When trigonal HfZrNbN₃ (P3m1) (+1.5% uniaxial strain along [0001]) is calculated with r²SCAN, the density of electronic states g(E) within roughly 0.2 eV on either side of the Fermi level is 0.334 states/eV per atom.
We ran TPSS on tetragonal CuO (P4₂/mmc) (+1.5% biaxial strain in the (100) plane) and found that its density of electronic states g(E) within roughly 0.2 eV on either side of the Fermi level is 0.550 states/eV per atom and its ⟨v_F⟩ is 3.025 10⁵ m/s.
When cubic InWO₃ (Pm-3m) is calculated with LAK (remark: doubtful), the density of electronic states g(E) within roughly 0.2 eV on either side of the Fermi level is 0.235 states/eV per atom.
We ran r2SCAN+D3(BJ) on hexagonal CdSiN₂ (P-6m2) and found that its density of electronic states g(E) within roughly 0.2 eV on either side of the Fermi level is 0.443 states/eV per atom and its ⟨v_F⟩ is 4.076 10⁵ m/s.
We ran r²SCAN on orthorhombic Hf₂VTaSi₄ (Pmmm) and found that its density of electronic states g(E) within roughly 0.2 eV on either side of the Fermi level is 0.454 states/eV per atom.
When A7 Sb is calculated with rSCAN (remark: doubtful), the density of electronic states g(E) within roughly 0.2 eV on either side of the Fermi level is 0.054 states/eV per atom.
When TaNb2CO2 (Cm) is calculated with PW91, the density of electronic states g(E) within roughly 0.2 eV on either side of the Fermi level is 0.511 states/eV per atom.
When cubic Hg₃P₂ (Pn-3m) is calculated with r²SCAN, the density of electronic states g(E) within roughly 0.2 eV on either side of the Fermi level is 0.357 states/eV per atom.
When trigonal CdPbAsCl (P3m1) (on the lattice of CdPbPCl) is calculated with RPBE, the density of electronic states g(E) within roughly 0.2 eV on either side of the Fermi level is 0.198 states/eV per atom.
When tetragonal La₃Zr₃In₂C₂ (P-4m2) (on the lattice of Sr3Zr3In2C2) is calculated with PBEsol, the density of electronic states g(E) within roughly 0.2 eV on either side of the Fermi level is 0.552 states/eV per atom.
We ran PBE on Zn2CuGeO4 (R3m) and found that its density of electronic states g(E) within roughly 0.2 eV on either side of the Fermi level is 0.352 states/eV per atom.
When tetragonal Mg₄PbP₂Sb₂ (P4/mmm) is calculated with r²SCAN, the density of electronic states g(E) within roughly 0.2 eV on either side of the Fermi level is 0.582 states/eV per atom.
When tetragonal ordered Hf₀.₅Zr₀.₅N (P4/nmm) (+3.6% shear strain between [100] and [001]) is calculated with LDA, the density of electronic states g(E) within roughly 0.2 eV on either side of the Fermi level is 0.299 states/eV per atom.
We ran vdW-DF-C09 on cubic Au₃Cd (Pm-3m) (at 6 GPa) and found that its density of electronic states g(E) within roughly 0.2 eV on either side of the Fermi level is 0.290 states/eV per atom.
When monoclinic IrNi₃Si₄ (Pm) (-0.75% biaxial strain in the (010) plane) is calculated with PBEsol, the density of electronic states g(E) within roughly 0.2 eV on either side of the Fermi level is 0.273 states/eV per atom, the E_strained − E_unstrained is 0.588 meV per atom and the mean in-plane stress σ_∥ (positive = tensile) is -1.244 GPa.
We ran PBE on L12 YAl3 (Pm-3m) and found that its density of electronic states g(E) within roughly 0.2 eV on either side of the Fermi level is 0.316 states/eV per atom and its ⟨v_F⟩ is 7.780 10⁵ m/s.